1. tin(100) [I4_1/amd]/Ni3Sn4(001) [C2/m]: r2SCAN+rVV10 interface separation energy 1.41 J/m^2, minimum interfacial distance 2.55 Å, work function difference (Sn minus Ni3Sn4) -0.268 eV
2. iron trigallide (001) [P4_2/mnm]/YCuO2(11-22) [P6_3/mmc]: r2SCAN+rVV10 interface separation energy 1.94 J/m^2, minimum interfacial distance 1.86 Å, interface dipole 0.378 eV